DFT results

| Crystal | Space group | Case | Method | Calculated band gap [eV] |
|---|---|---|---|---|
| BaAl2Se2Te2 | Cccm | - | HSE06 | 2.91 |
| CuGa3P2Te2 | P-4m2 | - | SG4 | 0.29 |
| AuBO2 | C2/m | lattice fixed to that of AgBO2 | HSE12s | 2.61 |
| ordered Mg0.75Cd0.25Te0.25S0.75 | R3m | +1% uniaxial deformation along [11-20] | HSE06 | 2.48 |
| WIr2 | Cmcm | lattice fixed to that of WNi2 | MS2 | 0.00 |
| LaInOSe2 | Aem2 | - | HSE06 | 1.97 |
| Pd3Cu5 | Cmmm | +2.4% uniaxial strain along [001] | optB86b-vdW | 0.00 |
| SrAg2In | F-43m | - | HSE06 | 0.00 |
| V2AlZn2 | P1 | - | HSE06 | 0.00 |
| NaVOCl4 | C2 | lattice fixed to that of NaTaOCl4 | LDA+U | 1.49 |
| KNbS2 | P-6m2 | - | HSE03 | 1.17 |
| In2SnSTe2 | P3m1 | - | WC | 0.00 |
| AlB2-type ZrB2 | - | -2.4% [1-100] uniaxial strain, lateral dimensions fixed | PBEsol | 0.00 |
| Ti2Hf5C7 | R3m | - | HSE06 | 1.31 |
| Hf3SSe5 | P3m1 | - | DSH | 1.28 |
| Y2AsO2 | I4/mmm | - | LDA | 0.00 |
| Cu4P | I4/m | - | HSE12 | 0.00 |
| ZnN6 | P21/c | +1% equibiaxial strain in (100) | rVV10 | 3.29 |
| ClBr | P21/c | - | LDA | 1.04 |
| MgAs2 | I4122 | +1.8% shear deformation between [110] and [001] | PBEsol+D3(BJ) | 0.73 |
| RuPdSi2 | Pmc21 | - | PBEsol | 0.00 |
| Ni5Au | P4/mmm | - | HSE06 | 0.00 |
| W3Ta | R-3m | - | LDA | 0.00 |
| CrCo2 | P63/mmc | - | HSE06 | 0.00 |
| Sr2CaAg | P4mm | - | HISS | 0.00 |
| K3SeO4H | P-43m | - | r²SCAN | 3.23 |
| Pt5AuIn2 | I4/mmm | - | r²SCAN | 0.00 |
| PtCuZn4 | C2/m | - | vdW-DF3-opt1 | 0.00 |
| RhPt3 | Pmmm | - | HSEsol | 0.00 |
| Pb4GeTe5 | I4/mmm | - | HSE06 | 1.15 |
| ordered In0.25Al0.75P | Amm2 | under 6 GPa pressure | DSH | 2.03 |
| YScCu2O2Te2 | P4mm | lattice fixed to that of YScCu2O2Se2 | LDA | 0.72 |